DFT results

Calculations on a neutral Cd atom interacting with a neutral Bi atom in vacuum (lowest electronic state found, the interaction energy over the bare nuclei's repulsion) with scalar-relativistic r2SCAN (remark: not checked against measurements; lacks spin-orbit coupling, which matters here) yield a screening function at an interatomic distance of 2 Å of 0.000172, a screening function at an interatomic distance of 2.2 Å of 7.54e-05, a screening function at an interatomic distance of 2.4 Å of 3.14e-05, a screening function at an interatomic distance of 2.6 Å of 3.17e-06 and a screening function at an interatomic distance of 2.8 Å of -1.07e-05.
Calculations on an isolated pair of neutral Zn and Lu atoms (lowest electronic state found, the interaction energy over the bare nuclei's repulsion) with scalar-relativistic r2SCAN (remark: not checked against measurements) yield a screening function at an interatomic distance of 0.35 Å of 0.0863, a screening function at an interatomic distance of 0.4 Å of 0.0663, a screening function at an interatomic distance of 0.45 Å of 0.0519, a screening function at an interatomic distance of 0.5 Å of 0.0413, a screening function at an interatomic distance of 0.6 Å of 0.0266 and a screening function at an interatomic distance of 0.7 Å of 0.0169.
With scalar-relativistic r2SCAN, we obtain for a neutral Li atom interacting with a neutral Cu atom in vacuum (lowest electronic state found, the interaction energy over the bare nuclei's repulsion) (remark: not checked against measurements) a screening function at an interatomic distance of 0.07 Å of 0.597, a screening function at an interatomic distance of 0.1 Å of 0.500, a screening function at an interatomic distance of 0.125 Å of 0.437, a screening function at an interatomic distance of 0.15 Å of 0.383, a screening function at an interatomic distance of 0.2 Å of 0.294 and a screening function at an interatomic distance of 0.25 Å of 0.225.
Calculations on a neutral Ne atom interacting with a neutral Ag atom in vacuum (lowest electronic state found, the interaction energy over the bare nuclei's repulsion) with scalar-relativistic r2SCAN (remark: not checked against measurements) yield a screening function at an interatomic distance of 1.8 Å of 0.000611, a screening function at an interatomic distance of 2 Å of 0.000299, a screening function at an interatomic distance of 2.2 Å of 0.000148, a screening function at an interatomic distance of 2.4 Å of 7.3e-05, a screening function at an interatomic distance of 2.6 Å of 3.45e-05 and a screening function at an interatomic distance of 2.8 Å of 1.47e-05.
Calculations on an isolated pair of neutral Cl and Nb atoms (lowest electronic state found, the interaction energy over the bare nuclei's repulsion) with scalar-relativistic r2SCAN (remark: not checked against measurements) yield a screening function at an interatomic distance of 0.6 Å of 0.0444, a screening function at an interatomic distance of 0.7 Å of 0.0321, a screening function at an interatomic distance of 0.8 Å of 0.0234, a screening function at an interatomic distance of 0.9 Å of 0.0167, a screening function at an interatomic distance of 1 Å of 0.0118 and a screening function at an interatomic distance of 1.1 Å of 0.00839.
Calculations on a neutral B atom interacting with a neutral Mn atom in vacuum (lowest electronic state found, the interaction energy over the bare nuclei's repulsion) with scalar-relativistic r2SCAN (remark: not checked against measurements) yield a screening function at an interatomic distance of 0.1 Å of 0.503, a screening function at an interatomic distance of 0.125 Å of 0.440, a screening function at an interatomic distance of 0.15 Å of 0.388, a screening function at an interatomic distance of 0.2 Å of 0.300, a screening function at an interatomic distance of 0.25 Å of 0.233 and a screening function at an interatomic distance of 0.3 Å of 0.182.
With scalar-relativistic r2SCAN, we obtain for a neutral Cr atom interacting with a neutral Rb atom in vacuum (lowest electronic state found, the interaction energy over the bare nuclei's repulsion) (remark: not checked against measurements) a screening function at an interatomic distance of 2 Å of 0.000419, a screening function at an interatomic distance of 2.2 Å of 0.000224, a screening function at an interatomic distance of 2.4 Å of 9.95e-05, a screening function at an interatomic distance of 2.6 Å of 1.32e-05 and a screening function at an interatomic distance of 2.8 Å of -4.78e-05.
Calculations on an isolated pair of neutral C and Te atoms (lowest electronic state found, the interaction energy over the bare nuclei's repulsion) with scalar-relativistic r2SCAN (remark: not checked against measurements) yield a screening function at an interatomic distance of 0.15 Å of 0.342, a screening function at an interatomic distance of 0.2 Å of 0.266, a screening function at an interatomic distance of 0.25 Å of 0.207, a screening function at an interatomic distance of 0.3 Å of 0.163, a screening function at an interatomic distance of 0.35 Å of 0.132 and a screening function at an interatomic distance of 0.4 Å of 0.109.
With scalar-relativistic r2SCAN, we obtain for a pair of neutral K atoms in vacuum (lowest electronic state found, the interaction energy over the bare nuclei's repulsion) (remark: not checked against measurements) a screening function at an interatomic distance of 1.8 Å of 0.00259, a screening function at an interatomic distance of 2 Å of 0.00153, a screening function at an interatomic distance of 2.2 Å of 0.000920, a screening function at an interatomic distance of 2.4 Å of 0.000566, a screening function at an interatomic distance of 2.6 Å of 0.000340 and a screening function at an interatomic distance of 2.8 Å of 0.000175.
Calculations on an isolated pair of neutral Ar and Hf atoms (lowest electronic state found, the interaction energy over the bare nuclei's repulsion) with scalar-relativistic r2SCAN (remark: not checked against measurements) yield a screening function at an interatomic distance of 0.7 Å of 0.0212, a screening function at an interatomic distance of 0.8 Å of 0.0148 and a screening function at an interatomic distance of 0.9 Å of 0.0105.
With scalar-relativistic r2SCAN, we obtain for an isolated pair of neutral B and Sr atoms (lowest electronic state found, the interaction energy over the bare nuclei's repulsion) (remark: not checked against measurements) a screening function at an interatomic distance of 0.125 Å of 0.410, a screening function at an interatomic distance of 0.15 Å of 0.355, a screening function at an interatomic distance of 0.2 Å of 0.274, a screening function at an interatomic distance of 0.25 Å of 0.221, a screening function at an interatomic distance of 0.3 Å of 0.182 and a screening function at an interatomic distance of 0.35 Å of 0.149.
Calculations on a neutral V atom interacting with a neutral As atom in vacuum (lowest electronic state found, the interaction energy over the bare nuclei's repulsion) with scalar-relativistic r2SCAN (remark: not checked against measurements; r2SCAN's free V atom has a configuration that isn't the lowest in CCSD(T)) yield a screening function at an interatomic distance of 1.5 Å of 0.00130, a screening function at an interatomic distance of 1.6 Å of 0.000713, a screening function at an interatomic distance of 1.8 Å of -3.52e-05 and a screening function at an interatomic distance of 2 Å of -0.000379.
Calculations on an isolated pair of neutral Sc and Hf atoms (lowest electronic state found, the interaction energy over the bare nuclei's repulsion) with scalar-relativistic r2SCAN (remark: not checked against measurements; lacks spin-orbit coupling, which matters here) yield a screening function at an interatomic distance of 1 Å of 0.00614, a screening function at an interatomic distance of 1.1 Å of 0.00426, a screening function at an interatomic distance of 1.2 Å of 0.00297, a screening function at an interatomic distance of 1.3 Å of 0.00205, a screening function at an interatomic distance of 1.4 Å of 0.00138 and a screening function at an interatomic distance of 1.5 Å of 0.000901.
With scalar-relativistic r2SCAN, we obtain for an isolated pair of neutral Br and Pd atoms (lowest electronic state found, the interaction energy over the bare nuclei's repulsion) (remark: not checked against measurements) a screening function at an interatomic distance of 0.7 Å of 0.0233, a screening function at an interatomic distance of 0.8 Å of 0.0164, a screening function at an interatomic distance of 0.9 Å of 0.0114, a screening function at an interatomic distance of 1 Å of 0.00775, a screening function at an interatomic distance of 1.1 Å of 0.00525 and a screening function at an interatomic distance of 1.2 Å of 0.00355.
Calculations on a neutral Fe atom interacting with a neutral Te atom in vacuum (lowest electronic state found, the interaction energy over the bare nuclei's repulsion) with scalar-relativistic r2SCAN (remark: not checked against measurements) yield a screening function at an interatomic distance of 0.7 Å of 0.0232, a screening function at an interatomic distance of 0.8 Å of 0.0163, a screening function at an interatomic distance of 0.9 Å of 0.0117, a screening function at an interatomic distance of 1 Å of 0.00833, a screening function at an interatomic distance of 1.1 Å of 0.00579 and a screening function at an interatomic distance of 1.2 Å of 0.00403.
With scalar-relativistic r2SCAN, we obtain for a neutral Al atom interacting with a neutral S atom in vacuum (lowest electronic state found, the interaction energy over the bare nuclei's repulsion) (remark: not checked against measurements) a screening function at an interatomic distance of 1.5 Å of 0.00135, a screening function at an interatomic distance of 1.6 Å of -0.000264 and a screening function at an interatomic distance of 1.8 Å of -0.00219.